Simulation summary

| formula | symmetry | system | method | result |
|---|---|---|---|---|
| magnesium nickel thorium nitride MgNiTh₂N₄ | Pmm2, no. 25 | - | DFT-PBEsol | elastic Debye temperature θ_D 272.0 K |
| Be₃Zn₃TeSe₅ | Cm, no. 8 | - | DFT-HSE06 | hole effective mass m_h* harmonically averaged over directions 0.340 m_0; shear modulus (VRH average) 36.28 GPa; Young's modulus E in the Hill approximation 91.88 GPa; ω_max(Γ) of the simulation cell 505.9 cm^-1; mixing enthalpy with respect to R3m BeZnTe₂ and R3m BeZnSe₂ 33.15 meV atom⁻¹; Poisson's ratio (Hill) 0.266 |
| SnC₂N₂O₂ | P-1, no. 2 | - | DFT-HSE06 | computed band-gap energy 4.13 eV |
| MgVI4 | R-3m | +2.4% uniaxial strain along [11-20] | SCAN+rVV10 | computed band-gap energy 2.43 eV |
| ZnGa2SeS3 | Cm | - | HISS+SOC | bulk modulus B 53 GPa |
| SiP | P63/mmc | - | DFT (LDA) | DOS near E_F (about ±0.2 eV) 0.217 states/eV per atom; Fermi velocity averaged over the Fermi surface 10.05 10⁵ m/s |
| Rb2CuAuO4 | Amm2 | - | DFT-HSE06 | ΔH_f -0.82 eV per atom |
| iridium silicide IrSi | P2₁/c, no. 14 | - | DFT-r2SCAN | DOS near E_F (about ±0.2 eV) 0.087 states/eV per atom |